[r2SCAN] N4 Ni7 Sr3 in Immm: volumetric mass density = 5.50 g/cm3, energy relative to the most stable decomposition products = 38 meV per atom, E_coh = 4.46 eV per atom, DOS(E_F) = 0.35 per eV per atom
[r2SCAN] post-perovskite Al2O3: volumetric mass density = 4.14 g/cm3, energy relative to the most stable decomposition products = 294 meV per atom, E_coh = 6.16 eV per atom [measured: Al2O3 (phase not stated): density = 4 g/cm³ (fiber), cohesive energy = 6.428 eV per atom]
[r²SCAN+rVV10] H24 Li2 N8 Te2 in P-1: volumetric mass density = 1.88 g/cm3, energy relative to the most stable decomposition products = -30 meV per atom, E_coh = 3.30 eV per atom
[r2SCAN] Ba1 S3 U1 in Pnma: volumetric mass density = 5.50 g/cm3, energy relative to the most stable decomposition products = -4 meV per atom, E_coh = 5.41 eV per atom [measured: density = 5.6 g/cm³ (GdFeO3 type, X-ray density, X-ray powder diffraction)]
[r²SCAN+rVV10] Al12 Ca1 O27 Si4 in P-3: volumetric mass density = 3.89 g/cm3, energy relative to the most stable decomposition products = 24 meV per atom, E_coh = 6.55 eV per atom
[r2SCAN] B1 W2 in I4/mcm: volumetric mass density = 17.09 g/cm3, energy relative to the most stable decomposition products = -13 meV per atom, E_coh = 7.64 eV per atom, DOS(E_F) = 0.54 per eV per atom [measured: density = 17.09 g/cm³ (tetragonal, theoretical (X-ray) density)]
[r2SCAN] B4 In5 Ir9 in P-62m: volumetric mass density = 13.92 g/cm3, energy relative to the most stable decomposition products = -18 meV per atom, E_coh = 5.90 eV per atom, DOS(E_F) = 0.34 per eV per atom
[r²SCAN+U] CaMn16O32 in P1: volumetric mass density = 4.37 g/cm3, energy relative to the most stable decomposition products = 13 meV per atom
[r2SCAN] Ga1 La2 Ni1 in P2_1/m: volumetric mass density = 6.74 g/cm3, energy relative to the most stable decomposition products = 14 meV per atom, E_coh = 4.31 eV per atom, DOS(E_F) = 0.85 per eV per atom
[r2SCAN] Ni3 Ti2 Zn1 in P-3m1: volumetric mass density = 7.35 g/cm3, energy relative to the most stable decomposition products = 28 meV per atom, E_coh = 4.52 eV per atom, DOS(E_F) = 0.76 per eV per atom
[r²SCAN+rVV10] Ba1 N2 O2 Si2 in Pbcn: volumetric mass density = 4.59 g/cm3, energy relative to the most stable decomposition products = -8 meV per atom, E_coh = 6.23 eV per atom
[r2SCAN] Ni2 Ti1 in I4/mmm: volumetric mass density = 7.52 g/cm3, energy relative to the most stable decomposition products = 68 meV per atom, E_coh = 5.04 eV per atom, DOS(E_F) = 0.78 per eV per atom